Calculated properties

Q: What does BEEF-vdW give for VWS₄ (Amm2)?
A: The cell volume per atom is 19.4 Å³/atom.

Q: What does r²SCAN give for La₂Ge₂Te (R-3m)?
A: The cell volume per atom is 28.3 Å³/atom.